First-principles data

| Compound | Space group | Case | Method | Calculated E_g [eV] |
|---|---|---|---|---|
| Pb7SnTe8 | Fm-3m | - | HSE | 0.8 |
| MgWRh2 | P4/mmm | (100) biaxial strain, ε = +3% | HSE | 0.0 |